First-principles data

Formula  Space group  Functional  Result
KAgPtF6  P-31c  r²SCAN  hole mass (in the ab plane) 5.0 m_e; hole mass (along c) 5.6 m_e
PtVO4  I41md  r²SCAN  largest spin moment within a sphere 0.84 μB; best other order less best altermagnet -18 meV per magnetic atom